Relaxed structures from a DFT study of interstitial In near the interface of amorphous Al2O3 on amorphous InGa3Zn2O8

They can include metastable forms and reference structures, such as a clean host or a free molecule. Learned potentials proposed many of the starting structures, and made any amorphous part.

A periodic cell (Al52Ga30In11O158Zn20, charge +3), relaxed in r2SCAN:
271
Lattice="11 0 0 0 11 0 0 0 25.3497" pbc="T T T"
Ga 8.284 3.891 0.228
O 7.768 9.396 0.22
O 0.25 9.939 0.244
In 2.488 3.948 0.384
Zn 7.26 0.302 0.543
Zn 3.576 0.726 0.662
O 5.542 7.217 0.674
Ga 9.536 9.166 0.851
Ga 5.502 5.267 0.963
Ga 3.427 7.381 0.98
O 8.908 5.476 1.069
O 5.774 3.248 1.194
O 3.644 5.5 1.156
In 10.939 6.239 1.173
O 1.496 7.769 1.183
O 2.976 2.34 1.634
O 8.996 2.838 1.581
Zn 10.942 2.908 1.647
O 3.299 10.098 1.649
O 0.365 1.027 1.753
Zn 1.429 9.788 1.835
O 8.984 10.583 2.081
O 6.253 0.453 2.221
O 9.824 7.842 2.232
O 0.728 4.534 2.285
Ga 6.057 2.206 2.636
Zn 8.264 6.453 2.643
O 5.979 5.56 2.804
O 3.921 7.845 2.799
Ga 10.235 0.457 3.118
O 7.246 8.01 3.094
Zn 8.785 3.755 3.201
Ga 3.896 9.882 3.349
In 7.32 10.039 3.349
Ga 2.834 2.057 3.404
Ga 5.611 7.325 3.401
O 0.387 9.925 3.554
Ga 10.696 8.178 3.809
O 4.626 2.641 3.855
O 7.267 2.686 3.949
Zn 4.709 4.685 3.912
O 0.891 6.791 3.893
Ga 1.201 4.877 4.015
O 2.973 0.382 4.066
O 8.775 5.337 4.211
O 9.985 1.975 4.251
Zn 2.732 7.206 4.301
O 5.455 9.711 4.295
O 1.732 2.977 4.52
O 3.028 5.28 4.657
O 8.649 10.829 4.802
Zn 1.664 10.413 5.009
O 2.97 8.939 5.09
Ga 8.279 1.663 5.153
O 5.212 7.194 5.257
O 9.988 8.154 5.474
Ga 5.43 2.546 5.553
O 5.741 4.379 5.684
O 0.426 4.755 5.748
Zn 10.642 2.984 5.853
Ga 4.693 8.903 5.875
O 6.632 1.248 6.013
In 7.698 5.003 5.972
Zn 10.527 6.416 6.237
In 2.42 3.891 6.366
O 8.69 3 6.507
In 9.21 9.739 6.507
O 0.702 10.425 6.637
Zn 4.609 5.996 6.667
O 4.019 2.513 6.766
O 4.678 10.518 6.866
O 7.226 9.29 7.148
O 8.946 5.987 7.244
Ga 6.443 10.955 7.31
O 0.973 2.589 7.43
O 1.02 7.117 7.375
Ga 0.989 8.88 7.643
Zn 1.594 0.756 7.68
O 4.434 8.091 7.747
O 3.159 5.244 7.777
O 6.19 5.927 7.841
O 8.912 0.415 7.86
O 10.206 9.085 8.373
Ga 4.477 2.08 8.484
Ga 4.024 10.007 8.52
In 8.143 2.325 8.56
In 6.453 7.911 8.581
O 6.164 1.286 8.671
O 3.23 0.774 8.833
O 2.278 9.38 8.836
Zn 8.584 5.297 8.955
In 1.538 5.913 8.982
Ga 0.389 2.723 9.209
Ga 5.582 4.887 9.288
O 7.189 4.006 9.401
Zn 3.609 7.64 9.424
Ga 9.767 10.77 9.449
O 0.375 0.837 9.527
O 9.758 3.449 9.493
O 5.597 9.719 9.546
O 4.37 3.464 9.68
O 10.567 6.289 9.838
O 8.026 7.214 9.814
Ga 9.729 7.927 9.763
O 1.442 4.046 10.062
O 4.996 6.404 10.201
Zn 2.119 0.111 10.397
O 8.352 0.828 10.351
Zn 6.349 0.268 10.505
O 2.304 7.033 10.652
O 9.886 9.408 10.836
Ga 3.014 3.458 11.002
O 3.121 9.772 11.336
In 10.435 4.903 11.358
O 2.417 1.792 11.487
Zn 7.788 6.848 11.749
In 9.407 1.579 11.918
Ga 4.45 6.414 12.004
Ga 2.19 8.357 12.033
O 5.479 0.974 12.055
O 3.74 4.66 12.185
O 8.522 5.122 12.171
O 10.642 3.101 12.255
O 10.858 0.184 12.449
O 6.078 7.061 12.572
Ga 10.032 9.405 12.803
Zn 4.256 10.559 12.839
Ga 1.447 1.071 12.917
O 8.41 8.353 12.914
O 0.579 8.217 12.979
O 3.509 7.59 13.104
O 0.391 5.388 13.21
Ga 6.388 1.727 13.451
O 6.415 3.577 13.492
O 8.221 1.327 13.589
Al 7.965 4.464 13.712
Ga 6.713 8.379 13.732
O 2.454 10.765 13.682
Zn 4.516 4.085 13.834
O 6.027 10.095 13.927
Al 0.066 3.785 13.954
O 1.149 2.376 14.093
Al 0.613 6.842 14.175
O 9.372 3.782 14.616
O 9.764 10.005 14.605
O 7.531 5.753 14.826
Ga 9.27 0.713 15.049
O 4.324 5.718 14.966
Al 3.715 7.465 14.989
O 2.059 6.624 15.133
O 5.518 1.467 15.153
O 10.333 7.163 15.331
O 5.882 7.679 15.276
O 3.362 3.404 15.366
O 3.525 9.17 15.415
Al 2.231 10.335 15.397
Al 6.194 10.856 15.528
O 0.81 4.145 15.69
Al 5.916 5.884 15.736
Al 2.515 4.994 15.758
Al 1.375 2.366 15.87
Al 8.768 6.495 15.904
Al 10.091 8.883 15.995
O 7.84 0.237 16.13
O 2.332 0.93 16.113
O 10.443 1.792 16.059
O 0.772 9.552 16.113
Al 4.758 2.724 16.249
O 8.388 8.234 16.223
Al 9.654 3.432 16.452
O 5.819 4.163 16.486
O 5.721 9.747 16.765
Al 6.744 8.263 16.872
O 8.981 5.072 16.958
O 8.013 2.77 17.061
O 4.05 7.41 17.093
Al 4.141 9.16 17.222
O 6.819 6.367 17.256
Al 7.301 4.363 17.446
O 2.558 5.141 17.52
Al 7.876 1.137 17.677
O 4.317 1.964 17.734
O 2.856 10.173 17.674
O 1.542 2.534 17.77
Al 1.158 9.554 17.88
Al 2.691 1.001 17.968
O 10.322 3.415 18.214
Al 2.827 6.769 18.162
O 10.28 9.057 18.185
O 1.459 7.863 18.272
Al 1.234 4.252 18.395
O 6.471 0.55 18.481
O 9.372 0.762 18.515
O 0.905 0.195 18.593
Al 10.914 1.749 18.552
O 0.186 5.664 18.588
O 6.972 8.487 18.609
Al 9.529 4.99 18.98
Al 7.323 6.77 19.035
Al 10.81 7.368 18.999
O 9.068 6.785 19.093
O 7.553 4.708 19.156
Al 5.112 1.493 19.302
O 4.638 9.261 19.42
Al 9.504 10.207 19.387
Al 6.385 9.933 19.593
O 3.354 0.891 19.712
O 3.492 6.673 19.77
O 1.946 4.201 20.09
O 5.991 6.366 20.131
O 6.007 2.793 20.214
O 0.488 1.89 20.253
O 8.027 10.211 20.291
Al 1.032 0.145 20.482
Al 4.892 7.758 20.522
Al 6.167 4.601 20.565
O 2.101 9.698 20.56
O 5.591 0.33 20.695
O 9.857 4.675 20.701
O 0.207 7.428 20.722
Al 3.8 10.384 20.688
O 10.504 10.289 20.795
Al 2.989 5.434 20.884
Al 1.356 2.984 21.259
O 6.272 8.742 21.288
O 4.42 4.534 21.41
Al 1.74 8.138 21.532
Al 6.631 1.643 21.567
Al 0.113 5.774 21.598
O 3.652 8.244 21.797
O 8.299 2.344 21.939
Al 7.641 9.625 21.918
O 7.224 4.857 22.042
O 1.874 6.252 21.968
Al 8.879 4.174 22.096
O 1.032 0.415 22.276
O 2.73 2.413 22.261
O 0.519 3.991 22.399
O 3.889 10.873 22.528
Al 10.652 10.198 22.604
Al 4.179 3.325 22.666
O 9.119 9.063 22.738
O 7.067 0.126 22.8
O 5.651 2.384 22.875
O 9.834 5.947 22.852
O 0.855 8.843 23.025
Al 2.5 0.806 23.053
O 5.036 6.43 23.327
Al 6.593 5.778 23.417
Al 4.226 7.934 23.422
Al 9.291 7.458 23.532
Al 5.388 10.829 23.495
Al 8.702 1.705 23.554
O 10.015 0.552 23.907
O 9.297 3.58 23.896
O 7.599 7.137 23.98
O 5.451 9.136 24.026
Al 0.055 4.009 24.054
O 4.076 3.479 24.424
O 2.928 8.045 24.605
O 2.127 0.581 24.717
Al 5.726 2.618 24.765
O 6.652 4.62 24.806
Al 1.107 8.426 24.764
O 7.535 1.995 24.872
O 5.221 0.828 24.96
O 0.933 5.217 24.963
O 10.303 7.745 24.96
Al 6.595 8.205 25.014
O 0.564 2.649 25.069
Al 0.42 0.796 25.226

A periodic cell (Al52Ga30In11O158Zn20, net moment 1 μB), relaxed in r2SCAN:
271
Lattice="11 0 0 0 11 0 0 0 25.3497" pbc="T T T"
O 7.847 9.39 0.229
Ga 8.34 3.908 0.274
O 0.305 9.925 0.266
In 2.536 3.92 0.433
Zn 7.485 0.339 0.62
Zn 3.635 0.668 0.7
O 5.603 7.202 0.715
Ga 9.596 9.123 0.892
Ga 5.543 5.256 1.003
Ga 3.456 7.37 1.033
O 8.955 5.484 1.109
O 5.818 3.228 1.213
O 3.684 5.488 1.16
In 10.987 6.214 1.214
O 1.521 7.744 1.194
O 9.039 2.834 1.612
O 3.025 2.3 1.669
Zn 10.981 2.89 1.693
O 3.334 10.046 1.694
O 0.396 1.006 1.774
Zn 1.464 9.722 1.893
O 9.02 10.579 2.091
O 6.286 0.418 2.165
O 0.81 4.508 2.305
O 9.864 7.81 2.273
Ga 6.045 2.153 2.655
Zn 8.299 6.376 2.746
O 5.984 5.52 2.85
O 3.932 7.783 2.843
O 7.272 7.961 3.124
Ga 10.293 0.404 3.162
Zn 8.806 3.609 3.328
In 7.316 10.004 3.342
Ga 3.88 9.817 3.436
Ga 2.837 2.042 3.456
Ga 5.628 7.292 3.456
O 0.402 9.853 3.586
O 4.645 2.597 3.899
O 0.947 6.757 3.918
Ga 10.703 8.11 3.897
O 7.284 2.52 3.971
Zn 4.75 4.641 4.008
O 2.94 0.353 4.068
Ga 1.247 4.833 4.072
O 9.978 1.882 4.298
O 8.754 5.229 4.29
O 5.486 9.69 4.315
Zn 2.777 7.182 4.463
O 1.733 2.962 4.562
O 3.064 5.243 4.791
O 8.609 10.701 4.861
O 3.062 8.959 5.095
Zn 1.692 10.364 5.087
Ga 8.248 1.517 5.228
O 5.18 7.154 5.288
O 9.86 8.001 5.502
Ga 5.418 2.466 5.627
O 5.845 4.289 5.725
O 0.424 4.696 5.781
Zn 10.716 2.861 5.931
Ga 4.842 8.914 5.989
O 6.598 1.169 6.139
In 7.815 4.942 6.159
Zn 10.623 6.358 6.404
In 8.832 9.446 6.541
O 8.759 2.842 6.55
In 2.336 3.959 6.564
O 0.532 10.501 6.56
Zn 4.759 5.841 6.651
O 3.96 2.568 6.785
O 6.807 9.065 6.994
O 4.566 10.543 6.967
O 1.122 7.32 7.151
O 9.147 5.777 7.471
Ga 6.353 10.876 7.55
O 1.014 2.582 7.579
Ga 0.663 8.989 7.606
Zn 1.523 0.724 7.655
O 6.333 5.883 7.812
O 4.272 8.087 7.82
O 3.25 5.366 7.899
O 8.4 0.073 8
Zn 2.574 7.234 8.396
O 9.953 8.973 8.424
Ga 4.378 2.037 8.482
In 8.153 2.181 8.523
Ga 3.875 9.893 8.598
O 6.078 1.378 8.766
In 6.192 7.839 8.755
O 2.05 9.365 8.784
O 3.139 0.744 8.919
Zn 9.19 4.952 9.176
O 0.149 0.578 9.288
Ga 5.96 4.805 9.275
Ga 0.647 2.548 9.527
O 7.492 3.931 9.466
O 5.604 9.835 9.456
O 9.884 3.089 9.595
O 4.498 3.551 9.606
Ga 9.521 10.761 9.604
O 1.655 4.127 9.897
Ga 3.254 5.086 9.85
Ga 9.485 7.914 9.894
O 7.74 7.45 10.04
O 4.928 6.186 10.096
Zn 1.74 10.811 10.268
O 10.051 6.255 10.4
Zn 6.385 0.27 10.54
O 8.274 0.954 10.486
O 2.132 6.814 10.484
O 9.877 9.437 10.974
O 1.618 1.661 11.053
O 3.008 9.703 11.214
In 0.655 5.331 11.294
In 3.585 2.562 11.614
In 9.108 2.578 11.67
Zn 8.023 6.33 11.746
Ga 2.242 8.168 11.824
O 3.561 4.947 11.958
Ga 4.658 6.45 11.975
O 5.367 0.804 12.11
O 10.861 3.572 12.161
O 8.189 4.47 12.175
O 6.281 6.964 12.477
Zn 3.843 10.672 12.674
O 10.192 0.94 12.828
Ga 0.96 1.378 12.775
Ga 9.943 9.156 12.841
O 3.614 7.628 12.99
O 8.652 7.83 13.028
O 0.704 8.29 12.953
Ga 6.159 1.843 13.432
O 0.719 5.622 13.354
O 2.035 10.986 13.443
O 8.01 2.094 13.627
O 6.003 3.666 13.7
Zn 4.101 4.119 13.695
Ga 6.923 8.245 13.659
O 6.61 10.022 13.84
Al 0.16 4.03 13.907
Al 7.834 4.085 13.851
O 1.334 2.668 13.988
Al 0.753 7.074 14.289
O 9.76 9.991 14.486
Ga 9.432 0.909 14.61
O 9.523 4.025 14.642
O 7.52 5.608 14.816
Al 3.816 7.545 14.864
O 4.246 5.712 14.953
O 5.53 1.345 15.148
O 5.821 7.616 15.129
O 3.495 9.379 15.081
Al 2.072 10.482 15.129
O 2.162 6.857 15.26
O 10.409 7.263 15.378
Al 6.508 10.846 15.365
O 3.317 3.439 15.49
Al 5.902 5.789 15.634
Al 8.842 6.463 15.721
Al 1.54 2.514 15.78
O 0.887 4.295 15.766
Al 2.576 5.148 15.811
O 8.099 0.372 15.946
O 10.559 1.902 15.893
O 2.352 0.96 16.026
Al 10.021 8.975 15.991
O 0.773 9.635 16.025
O 8.319 8.183 16.083
Al 4.819 2.71 16.163
Al 9.811 3.536 16.4
O 5.847 4.135 16.491
O 5.82 9.791 16.567
Al 6.668 8.198 16.774
Al 4.15 9.387 16.77
O 8.134 2.878 16.984
O 9.043 5.182 16.959
O 4.082 7.66 16.972
O 6.723 6.362 17.217
Al 7.359 4.439 17.392
Al 8.043 1.217 17.511
O 2.656 5.311 17.563
O 2.979 10.223 17.649
O 4.403 1.966 17.67
O 1.646 2.594 17.738
Al 1.24 9.643 17.764
Al 2.78 1.052 17.912
Al 2.937 6.978 18.13
O 10.277 9.14 18.073
O 10.428 3.488 18.18
O 1.492 7.98 18.244
O 6.621 0.617 18.347
Al 1.305 4.35 18.343
O 9.468 0.843 18.485
Al 0.03 1.82 18.511
O 6.965 8.531 18.497
O 1 0.234 18.559
O 0.234 5.751 18.565
Al 9.574 5.078 18.93
Al 7.348 6.827 18.972
Al 10.852 7.45 18.958
O 7.615 4.782 19.112
O 9.101 6.879 19.083
Al 5.234 1.571 19.229
Al 9.561 10.274 19.341
Al 6.467 10.049 19.418
O 4.791 9.344 19.603
O 3.462 0.968 19.671
O 3.556 6.795 19.751
O 1.995 4.26 20.059
O 6.048 6.424 20.109
O 0.583 1.923 20.224
O 6.085 2.877 20.177
O 8.071 10.145 20.228
Al 1.109 0.176 20.462
Al 6.24 4.673 20.548
O 5.747 0.433 20.61
Al 5.001 7.837 20.617
O 2.213 9.761 20.585
O 9.908 4.737 20.656
O 0.275 7.51 20.685
Al 3.902 10.498 20.665
Al 3.047 5.509 20.821
O 10.563 10.338 20.758
Al 1.42 3.04 21.236
O 4.465 4.6 21.385
Al 0.148 5.842 21.545
Al 1.828 8.18 21.53
O 6.37 8.626 21.524
Al 6.693 1.718 21.559
O 8.375 2.39 21.941
O 1.9 6.264 21.925
O 3.694 8.2 21.873
Al 7.697 9.638 21.898
O 7.292 4.902 22.04
Al 8.969 4.245 22.095
O 1.106 0.443 22.262
O 2.788 2.465 22.257
O 0.515 3.989 22.384
O 3.998 10.938 22.489
Al 10.722 10.225 22.589
Al 4.234 3.402 22.668
O 9.191 9.102 22.726
O 7.112 0.151 22.775
O 9.863 6 22.798
O 5.725 2.482 22.86
Al 2.579 0.84 23.047
O 0.92 8.866 23.028
Al 6.662 5.785 23.45
O 5.088 6.398 23.406
Al 9.331 7.494 23.532
Al 4.288 7.912 23.483
Al 5.463 10.818 23.52
Al 8.776 1.747 23.558
O 10.084 0.574 23.901
O 9.355 3.616 23.919
O 7.662 7.141 24.026
Al 0.128 3.98 24.064
O 5.468 9.147 24.119
O 4.116 3.503 24.43
O 2.969 8.025 24.642
O 2.192 0.57 24.708
Al 5.769 2.624 24.771
O 6.715 4.611 24.832
Al 1.153 8.418 24.776
O 5.218 0.871 24.92
O 7.597 1.985 24.875
O 0.978 5.198 24.977
O 10.358 7.735 24.96
O 0.62 2.628 25.092
Al 6.648 8.207 25.062
Al 0.49 0.777 25.252

A periodic cell (Al52Ga30In11O158Zn20, net moment 1 μB), relaxed in r2SCAN:
271
Lattice="11 0 0 0 11 0 0 0 25.3497" pbc="T T T"
O 7.843 9.447 0.139
Ga 8.271 3.924 0.177
O 0.264 9.932 0.216
O 5.455 7.174 0.343
In 2.458 3.908 0.417
Zn 7.498 0.392 0.668
Zn 3.589 0.694 0.683
Ga 5.485 5.264 0.922
Ga 3.411 7.357 0.941
Ga 9.557 9.145 0.856
O 8.886 5.509 0.992
O 3.631 5.486 1.086
O 1.501 7.755 1.126
O 5.803 3.275 1.161
In 10.96 6.209 1.231
O 8.982 2.861 1.524
O 0.374 0.994 1.72
O 3.003 2.308 1.652
Zn 10.903 2.863 1.658
O 3.301 10.081 1.674
Zn 1.438 9.729 1.829
O 8.97 10.606 2.051
O 6.24 0.408 2.182
O 0.802 4.441 2.239
O 9.81 7.829 2.229
Ga 6.015 2.168 2.596
Zn 8.218 6.438 2.612
O 5.97 5.589 2.727
O 3.949 7.794 2.716
O 7.166 8.057 2.81
Ga 10.272 0.397 3.108
Zn 8.752 3.737 3.193
Ga 2.817 2.019 3.433
Ga 5.62 7.342 3.407
Ga 3.882 9.84 3.392
In 7.299 10.031 3.402
O 0.37 9.84 3.513
O 0.876 6.694 3.703
O 4.62 2.603 3.841
O 7.306 2.58 3.831
Zn 4.779 4.659 3.923
Ga 10.667 8.075 3.851
Ga 1.216 4.783 4.009
O 2.963 0.345 4.117
O 10.01 1.913 4.186
O 8.707 5.342 4.17
Zn 2.712 7.108 4.195
O 5.447 9.594 4.343
O 1.727 2.918 4.577
O 3.038 5.221 4.593
O 8.677 10.725 4.861
O 2.97 8.844 4.952
Zn 1.603 10.283 4.978
Ga 8.282 1.581 5.063
O 5.262 7.096 5.22
Ga 5.351 2.463 5.573
O 5.85 4.242 5.639
O 10.097 8.098 5.551
O 0.443 4.719 5.742
Zn 10.779 2.832 5.825
O 6.57 1.123 5.871
Ga 4.601 8.729 5.929
In 7.858 4.988 6.071
O 8.738 2.89 6.389
In 2.378 4.026 6.504
Zn 10.796 6.43 6.516
Zn 4.885 5.795 6.596
In 9.143 9.61 6.652
O 3.908 2.312 6.793
O 1.052 10.487 6.755
O 4.482 10.394 6.907
Ga 6.27 10.831 7.147
Zn 2.309 0.903 7.169
O 7.127 9.218 7.226
O 1.472 7.125 7.265
O 1.079 2.476 7.43
O 9.195 5.845 7.364
Ga 1.069 8.845 7.628
O 4.394 7.969 7.737
O 3.537 5.122 7.773
O 6.456 5.787 7.786
O 9.15 0.288 8.027
O 10.303 8.766 8.229
In 8.175 2.185 8.329
O 6.216 1.145 8.531
Ga 4.538 1.957 8.543
Zn 2.896 6.773 8.64
Ga 4.011 9.714 8.631
In 6.328 7.772 8.778
O 3.304 0.657 8.968
O 2.262 9.218 9.001
Zn 9.061 5.114 9.098
Ga 0.528 2.661 9.216
O 9.811 3.229 9.306
Ga 5.808 4.783 9.253
O 7.42 3.886 9.576
O 4.655 3.33 9.736
Ga 9.737 7.844 9.697
O 5.502 9.598 9.735
Ga 9.692 10.983 9.795
O 7.996 7.311 9.931
O 1.682 3.876 10.025
O 5.104 6.305 10.021
Zn 1.799 10.801 9.993
O 0.303 0.974 10.129
O 10.371 6.198 10.183
Zn 6.474 0.157 10.395
O 8.251 1.019 10.439
O 2.438 7.027 10.718
O 10.024 9.389 10.742
Ga 3.235 3.387 10.943
In 1.009 5.516 11.198
In 8.697 2.93 11.28
Zn 7.875 6.5 11.73
Ga 4.422 6.556 11.721
O 2.408 10.139 11.698
O 5.518 0.985 11.881
O 2.752 1.9 11.867
Ga 2.211 8.38 12.047
Zn 3.822 0.277 12.061
O 10.623 3.062 12.073
O 3.55 4.845 12.06
O 8.3 4.712 12.302
O 6.115 7.11 12.389
In 0.809 1.307 12.53
Ga 9.961 9.229 12.618
O 9.768 0.067 12.885
O 3.564 7.597 13.04
O 8.577 8.059 13.02
O 0.556 8.211 12.979
Ga 6 1.989 13.304
O 0.497 5.479 13.286
O 7.867 2.091 13.391
O 5.96 3.79 13.649
Al 10.859 3.865 13.639
Ga 6.805 8.315 13.591
Zn 4.102 4.353 13.792
Al 7.8 4.105 13.882
O 6.749 10.175 13.899
Ga 8.362 0.308 14.137
O 1.262 10.953 14.092
O 1.026 2.694 14.176
Al 0.642 6.955 14.263
O 9.459 3.864 14.72
O 7.524 5.634 14.837
O 5.132 1.424 14.919
Al 3.818 7.698 14.907
O 3.685 9.485 14.883
O 4.234 5.852 15.12
O 5.876 7.691 15.143
O 2.097 6.901 15.219
O 9.542 10.254 15.299
Ga 0.006 0.331 15.378
O 10.383 7.24 15.442
Al 2.401 10.46 15.448
Al 5.95 10.883 15.364
O 3.26 3.578 15.486
Al 5.914 5.834 15.671
O 7.497 0.638 15.831
Al 8.811 6.454 15.789
Al 1.59 2.692 15.877
Al 2.557 5.285 15.927
O 2.41 1.114 16.092
Al 4.727 2.751 16.14
O 0.897 4.386 16.195
O 8.331 8.119 16.249
O 0.801 9.694 16.229
Al 9.998 8.856 16.287
O 10.799 1.885 16.365
O 5.864 4.106 16.435
Al 9.841 3.551 16.493
O 5.714 9.782 16.671
Al 6.658 8.236 16.784
O 9.007 5.167 16.991
O 8.176 2.851 17.058
O 4.061 7.726 17.134
O 6.67 6.361 17.25
Al 7.347 4.376 17.402
Al 7.916 1.167 17.463
O 2.956 10.265 17.458
O 4.459 1.962 17.664
O 2.734 5.359 17.678
Al 4.373 9.339 17.696
O 1.737 2.651 17.886
Al 1.306 9.626 17.95
Al 2.789 1.141 17.952
Al 1.245 4.402 18.244
O 10.279 9.066 18.183
O 10.4 3.515 18.272
Al 2.981 6.965 18.292
O 9.418 0.754 18.355
Al 0.004 1.826 18.408
O 1.533 7.965 18.388
O 6.6 0.547 18.455
O 6.907 8.527 18.537
O 1 0.259 18.565
O 0.18 5.793 18.559
Al 9.55 5.067 18.976
Al 7.31 6.816 18.968
Al 10.812 7.433 19.046
O 7.581 4.735 19.117
O 9.049 6.863 19.148
Al 5.231 1.491 19.249
Al 9.533 10.296 19.345
O 4.686 9.436 19.428
Al 6.462 9.96 19.619
O 3.479 0.907 19.663
O 3.6 6.81 19.928
O 1.89 4.348 20.079
O 6.077 6.378 20.146
O 0.488 1.932 20.204
O 6.056 2.829 20.17
O 8.097 10.217 20.285
Al 1.044 0.226 20.458
Al 6.243 4.614 20.513
O 2.11 9.769 20.478
O 5.71 0.381 20.7
O 9.89 4.735 20.694
Al 3.83 10.403 20.744
O 0.239 7.481 20.753
O 10.537 10.34 20.754
Al 3.003 5.472 20.886
Al 5.045 7.586 20.968
Al 1.327 3.074 21.183
O 6.345 8.813 21.285
O 4.44 4.544 21.381
Al 6.684 1.713 21.52
Al 1.779 8.213 21.523
Al 0.158 5.816 21.606
O 3.674 8.534 21.83
O 8.335 2.393 21.902
Al 7.714 9.69 21.928
O 7.247 4.878 22.021
O 1.936 6.34 21.994
Al 8.921 4.235 22.098
O 2.703 2.466 22.19
O 1.066 0.44 22.25
O 0.539 4.049 22.398
O 3.941 0.02 22.518
Al 4.178 3.316 22.614
Al 10.689 10.235 22.581
O 9.175 9.091 22.718
O 7.177 0.205 22.815
O 5.658 2.378 22.836
O 9.834 5.989 22.824
O 5.157 6.749 22.757
Al 2.508 0.885 23.045
O 0.889 8.894 23.006
Al 6.572 5.867 23.328
Al 4.252 8.119 23.45
Al 8.671 1.675 23.506
Al 9.301 7.485 23.526
Al 5.449 10.987 23.492
O 10.032 0.569 23.866
O 9.308 3.61 23.867
O 7.586 7.201 23.923
O 5.496 9.274 24.021
Al 0.066 4.007 24.058
O 4.057 3.518 24.364
O 2.931 8.05 24.566
O 2.145 0.591 24.698
Al 5.712 2.663 24.748
O 6.574 4.676 24.698
Al 1.094 8.419 24.741
O 7.536 2.031 24.841
O 10.319 7.74 24.941
O 5.18 0.924 24.95
O 0.574 2.636 25.046
O 0.924 5.222 24.965
Al 6.633 8.293 24.996
Al 0.44 0.786 25.216
